Simulation summary

[PBEsol on HSE06 geometries] α-alumina (R3̄c), N_O–Hᵢ center, charge +1, spin 1/2, about C1 symmetry, nucleus: Al with 5 O at 1.82 to 2.01 Å and 1 N at 2.18 Å, 2.18 Å from the atom with the most spin: ²⁷Al quadrupolar coupling constant = 4.26 MHz, N↑ − N↓ in the atom's Voronoi cell = 0.005 electrons